{"formula": "TaSi3C4", "sg": "#156", "case": "Ga_Si (site 2 of 3), substituted fraction x = 1/12", "xc": "DFT-PBE", "remark": "doubtful", "average DOS within approximately ±0.4 eV of the Fermi level [states/eV per atom]": 0.235}